First-principles data

r2SCAN predicts that tetragonal Y<sub>2</sub>Zn<sub>5</sub>Al<sub>3</sub> (P-4m2) has a principal EFG component V<sub>zz</sub> at the Y site of 4.17 ×10²¹ V/m² and a quadrupole asymmetry parameter for yttrium of 0.06.

r²SCAN+rVV10 shifted to the HSE06 gap gives RbCu2SbBr6 (R-3) a static index of refraction (electronic only) of 2.02, a high-frequency dielectric constant ε<sub>∞</sub> of 4.10, a RI at 589 nm of 2.16, an optical anisotropy Δn in the long-wavelength limit of 0.181, a birefringence at 589 nm of 0.245 and an Abbe no. of 8.9.

r2SCAN gives orthorhombic CsInO<sub>2</sub> (Pna2<sub>1</sub>) a r²SCAN bandgap excluding SOC of 2.54 eV.

r²SCAN+rVV10 predicts that orthorhombic Y<sub>10</sub>IrSb<sub>5</sub> (Pmc2<sub>1</sub>) has a mean Bader charge on yttrium atoms of 1.36 e, a mean Bader charge on iridium atoms of -3.27 e and a mean Bader charge on antimony atoms of -2.07 e.

r2SCAN gives SrZnOS (P212121) a r²SCAN bandgap excluding SOC of 3.25 eV.

r2SCAN gives Pd2HfGe (Cmcm) a 400–700 nm absorption cross section per volume of a sphere in water in the small-particle limit of 13 μm²/μm³ and a 700–1350 nm absorption cross section per volume of a sphere in water in the small-particle limit of 5.5 μm²/μm³.

r2SCAN gives Sr3Mg2Cu4 (C2/m) a 400–700 nm absorption cross section per volume of a sphere in water in the small-particle limit of 37 μm²/μm³ and a 700–1350 nm absorption cross section per volume of a sphere in water in the small-particle limit of 4.8 μm²/μm³.

r2SCAN gives orthorhombic CuCo<sub>3</sub>Sn<sub>2</sub>S<sub>8</sub> (Imm2) a Cu 3d partial density of states at the Fermi level per eV per Cu atom of 0.076, a Co 3d partial density of states at the Fermi level per eV per Co atom of 0.33, a Sn 5s partial density of states at the Fermi level per eV per Sn atom of 0.010, a Sn 5p partial density of states at the Fermi level per eV per Sn atom of 0.013 and a S 3p partial density of states at the Fermi level per eV per S atom of 0.056.

r²SCAN+rVV10 shifted to the HSE06 gap gives triclinic C<sub>13</sub>H<sub>14</sub>BN<sub>3</sub>O (P1) a static index of refraction (electronic only) of 1.66, a high-frequency dielectric constant ε<sub>∞</sub> of 2.76, a RI at 589 nm of 1.69, an optical anisotropy Δn in the long-wavelength limit of 0.189, a birefringence at 589 nm of 0.208 and an Abbe no. of 36.

r²SCAN+rVV10 shifted to the HSE06 gap predicts that orthorhombic Al<sub>2</sub>Te<sub>5</sub> (Cmc2<sub>1</sub>) has a refractive index along the a axis at 589 nm of 5.06, a refractive index along the b axis at 589 nm of 3.22 and a refractive index along the c axis at 589 nm of 3.84.

r²SCAN+rVV10 predicts that Na3GaAs2 (Ibam) has an elastic constant C<sub>11</sub> of 16.6 GPa, an elastic constant C<sub>12</sub> of 23.0 GPa, an elastic constant C<sub>13</sub> of 15.9 GPa, an elastic constant C<sub>22</sub> of 49.4 GPa, an elastic constant C<sub>23</sub> of 22.7 GPa and an elastic constant C<sub>33</sub> of 42.2 GPa.

r2SCAN predicts that tetragonal GdTl (P4/mmm) has an elastic constant C<sub>11</sub> of 67.3 GPa, an elastic constant C<sub>12</sub> of 52.2 GPa, an elastic constant C<sub>13</sub> of 47.3 GPa, an elastic constant C<sub>33</sub> of 89.7 GPa, an elastic constant C<sub>44</sub> of 41.0 GPa and an elastic constant C<sub>66</sub> of 29.6 GPa.